First-principles data

bulk ZrF4 (space group C2/c), etch reaction ZrF4(s) + DME(g) → ZrF4(DME)(g) (DME = 1,2-dimethoxyethane) / ωB97M-V//r²SCAN+rVV10 (remark: only r2SCAN+rVV10 has a lab check's verdict) / overall reaction energy per atom removed: 1.18 eV
fluorinated m-HfO$_2$($\bar{1}$11), F areal density 18.3 × 10¹⁴ cm⁻², reaction Hf* + 4 F* + 3 Hacnac(g) → Hf vacancy + HfF(acnac)3(g) + 3 HF(g) (acnac = 4-iminopent-2-en-2-olate) at a top Hf atom (originally bonded to 6 F; already out on the surface, 6.3 Å from its lattice site), reconstructed surface, 1.31 nm² cell / RPBE//r²SCAN+rVV10 (remark: r2SCAN+rVV10 missed its lab check on which materials etch; the surface has many rebuilt forms, and lower ones may exist; the surface is metastable, as it has a lower form) / overall reaction energy per atom removed: 2.42 eV
(01$\bar{1}$2) surface of α-AlF$_3$ at its hexacoordinate site, reaction Al* + 3 F* + CH3SH(g) → Al vacancy + AlF2(SCH3)(g) + HF(g) at a top Al atom (originally bonded to 6 F), A = 1.92 nm² per surface cell / r²SCAN+rVV10 (remark: this method missed its lab check on which materials etch) / overall reaction energy per atom removed: 6.48 eV
LaCl$_3$ (bulk) (space group P63/m), etch reaction LaCl3(s) + 3 CH3OH(g) → La(OCH3)3(g) + 3 HCl(g) / r²SCAN+rVV10 / overall reaction energy per atom removed: 5.32 eV